Simulation summary

Crystal & Space group & Case & lab value & Theory & Result \\
\hline
monoclinic PdCl2 (palladium chloride) & P21/c & - & - & DFT-r2SCAN & shear modulus 9 GPa; Young's modulus 24 GPa \\
monoclinic ordered AgGeSbSe2.5S0.5 & P21 & - & - & DFT-r2SCAN & bulk modulus 30 GPa \\
Cs2LiCu5Se6 & P42/nnm & - & - & DFT-r2SCAN & width of the clear window above the lowest plasmon 0.00 eV; width of the hyperbolic range of photon energy 0.00 eV; chroma C* 25; lightness L* 35; redness a* 24; yellowness b* -6 \\
monoclinic Ta-Ni-Pt compound Ta2Ni4Pt & C2/m & - & - & DFT-r2SCAN & density 14.32 g/cm³; energy above competing phases 60 meV/atom; cohesive energy 6.13 eV/atom; states at Fermi level 0.42 per eV per atom \\
orthorhombic Zr-Nb-Ni compound Zr4Nb4Ni & Cmcm & - & - & DFT-r2SCAN & magnetic moment 0.00 μB/atom \\
rhombohedral Ga12Sc7Y9La3SbO48 & R3 & - & - & TASK & calculated excess of the least direct gap over the band gap in TASK 0.07 eV \\
YFe3IrAs12 & R-3 & - & - & DFT-r2SCAN & electronic permittivity by r2SCAN 24.33 \\
rhombohedral CoNi3Si8 (cobalt nickel silicide) & R-3m & - & - & DFT-r2SCAN & volume 12.8 Å³/atom \\
orthorhombic Ba2Ge2Te5 & Pna21 & - & - & r2SCAN+rVV10 & volume 34.3 Å³/atom \\
tetragonal Pa2PbC (protactinium lead carbide) & P4/nmm & - & - & r2SCAN, intrinsic part, bands filled at 300 K & spin Hall conductivity in r2SCAN with the spin along its own flow 173 ħ/e S/cm; spin Hall conductivity in r2SCAN 338 ħ/e S/cm \\
tetragonal Ba2TaO4 (barium tantalum oxide) & P4/mmm & - & - & DFT-r2SCAN & bulk modulus 132 GPa \\
triclinic Au3BS3 & P-1 & - & - & r2SCAN+rVV10 & density 7.12 g/cm³; cohesive energy 3.96 eV/atom \\
hexagonal W-Mn compound WMn2 & P63/mmc & - & - & DFT-r2SCAN & chroma C* 1; lightness L* 80; redness a* 0.00; yellowness b* 0.0; least plasma energy over polarisations 1.32 eV; ratio of the second-greatest to the greatest of the three principal plasma energies 0.97 \\
YSi3O & P-3m1 & - & - & DFT-r2SCAN & cohesive energy 5.57 eV/atom \\
triclinic BeZr6Cl12 (beryllium zirconium chloride) & P-1 & - & - & DFT-HSE06 & calculated band gap 1.69 eV \\
cubic MoHfRbCsN4 & P213 & - & - & DFT-r2SCAN & shear modulus 28 GPa; Young's modulus 74 GPa \\
hexagonal TaC (tantalum carbide) & P63/mmc & - & TaC (B1, Fm-3m): shear modulus = 220 GPa (300 K); TaC (Fm-3m): Young's modulus = 560 GPa & r2SCAN+rVV10 & shear modulus 234 GPa; Young's modulus 570 GPa \\
tetragonal ordered Zr0.5Ti0.5O2 & I41/a & - & Zr0.5Ti0.5O2 (orthorhombic, Pbcn): density = 5.15 g/cm³ (theoretical density from unit cell) & r2SCAN+rVV10 & density 5.27 g/cm³; energy above competing phases 10 meV/atom; cohesive energy 7.30 eV/atom \\
Y2GaAl5 & Amm2 & spin-orbit: if heavy & - & DFT-r2SCAN & resistivity at 300 K of a square wire 8 nm wide in r2SCAN, with any correction for spin-orbit coupling 16.4 μΩ cm \\
monoclinic Al2Si2O7 & C2/c & temperature: 300 & - & DFT-r2SCAN & lattice thermal conductivity in its best direction at 300 K by the Boltzmann equation in r2SCAN 23.62 W/(m K); mean lattice thermal conductivity with one isotope of each element at 300 K by the Boltzmann equation in r2SCAN 21.39 W/(m K); share of the heat-carrying phonons' scattering that is by four-phonon collisions at 300 K by the Boltzmann equation in r2SCAN 6.9 %; free path beyond which half of the heat is carried at 300 K by the Boltzmann equation in r2SCAN 131.6 nm; lattice thermal conductivity along a at 300 K by the Boltzmann equation in r2SCAN 20.53 W/(m K); lattice thermal conductivity along b at 300 K by the Boltzmann equation in r2SCAN 19.86 W/(m K) \\
rhombohedral V-Mn-Fe compound V6MnFe3 & R-3m & - & - & DFT-r2SCAN & magnetic moment 0.00 μB/atom \\
CuAuAl2Te4 & I-42m & - & - & r2SCAN+rVV10 & formation energy -0.34 eV/atom \\
Cu4Ge9O20 & I41/a & - & - & r2SCAN+U & calculated band gap 1.00 eV \\
tetragonal Ga4Zr3O12 (gallium zirconium oxide) & P4/nbm & (111) facet & - & DFT-r2SCAN & surface energy 1.30 J/m2 \\
Nb12SnGe3 & R-3c & (0001) surface & - & DFT-r2SCAN & surface energy 2.06 J/m2 \\
MoAl2 & P6222 & - & - & DFT-r2SCAN & ratio of the second-greatest to the greatest of the three principal plasma energies 0.84; share of sunlight that a flat surface absorbs 46 %; transmittance of daylight through a film 10 nm thick 50 %; plasmonic quality −ε1/ε2 at 300 nm 0.00; reflectance at 300 nm 36 %; contrast of the reflectance between polarisations at 300 nm 2 points \\
tetragonal MnMg4Te4S & I-4 & - & - & r2SCAN+rVV10 & density 3.79 g/cm³; energy above competing phases 36 meV/atom; cohesive energy 3.42 eV/atom \\
tetragonal NdTeSe & P4/nmm & - & - & r2SCAN+rVV10 & shear modulus 30 GPa; Young's modulus 77 GPa \\
Lu3Au3Bi2Sb2 & I213 & - & - & r2SCAN+rVV10 & magnetic moment 0.00 μB/atom \\
TlFeO3 & Pnma & - & - & r2SCAN+U & density 8.94 g/cm³; energy above competing phases 30 meV/atom \\
Tl2SrF4 & I4/mmm & - & - & HSE06 with spin-orbit coupling where it matters, at 300 K & density-of-states mass of the holes in HSE06 5.20 mₑ \\
tetragonal Re-Al compound Re4Al3 & I4/mmm & - & - & DFT-r2SCAN & mean linear thermal expansion at 300 K in the full quasi-harmonic approximation by r2SCAN 6.1 10⁻⁶/K; share of the positive part of the expansion at 300 K that modes with a negative Grüneisen parameter cancel, by r2SCAN 0.00 % \\